{"compound": "NbSi2", "space_group": "P6222", "system": "randomly placed Si atoms on Nb sites, 12.2 per 100 lattice sites, or 37% of the Nb sites", "method": "PBEsol", "remark": "the lattice partly rebuilt itself on relaxing", "typical nearest-neighbor distance d(Nb–Nb) [angstrom]": 3.24, "typical nearest-neighbor distance from Nb to Si [angstrom]": 2.59, "typical nearest-neighbor distance d(Si–Si) [angstrom]": 2.45}